Simulation summary

When a neutral v_Hf center (6-fold site) in HfGe2N4 [R3m] (28-atom supercell) is calculated with PBE, the total spin magnetic moment of the cell is 0.003 Bohr magnetons and the max. atomic spin moment ms is 0.000 Bohr magnetons.
We ran PBEsol on Hf8B3NO4 [R-3m] and found that its V/N is 12.3 A^3/atom.
We ran PBE on a (010)-oriented WMoC surface [Pna21] (t_film = 12.2 Å) and found that its mean nearest-neighbour (NN) spacing is 2.086 Å, its film thickness measured between the outermost atomic centers is 10.77 Å and its minimum interatomic distance is 2.025 Å.
When a 2D sheet of Sb4As3Br3 [C2/m] (2 layers thick) is calculated with LDA, the electron work function is 4.92 eV.
We ran PBE+D3 on a neutral Bi vacancy (site 3 of 4) in Bi2SbTe3 [P3m1] (36-atom cell) (remark: doubtful: the moment doesn't fit the electron count, so bands are partly filled on this k-mesh) and found that its calculated energy gap between occupied and unoccupied states is 0.000 eV.
We ran SevenNet-l3i5 (machine-learned potential) on PtAu [P4/mmm] and found that its Debye temperature ΘD from the average sound velocity is 188.2 K.
When a (11-20)-oriented ordered Cd0.5Hg0.5S surface [R3m] (t_film = 6.2 Å) is calculated with PBE (remark: doubtful: it includes the strain energy of another functional's geometry), the E_surf is 0.29 J/m2.
When a neutral O_i center in ordered Ge1.5Si1.5N4 [R3] (28-atom supercell, referenced to the pure elements) is calculated with PBE, the defect formation enthalpy ΔHf is 0.81 eV.
We ran PBE on the (11-20) surface of SrGa2H2 [P-3m1] (6.7 Å film) and found that its electron work function is 3.54 eV.
When SrCa4La3 [Im-3m] is calculated with r2SCAN, the B0 is 21 GPa.
When a (010)-oriented HfVO4 surface [Cmmm] (t_film = 6.6 Å) is calculated with PBEsol, the mean density of states in a window of roughly ±0.2 eV centred on EF is 0.348 states/eV per atom, the near-EF spin polarization is 100 % and the max. atomic spin moment ms is 0.792 Bohr magnetons.
When a neutral O vacancy (next to 3 Si) in SnSi3O8 [Cmmm] (24-atom cell) is calculated with r2SCAN, the average outward displacement of the defect's nearest neighbors is 0.000 Å and the maximum host-atom displacement Δr_max is 0.141 Å.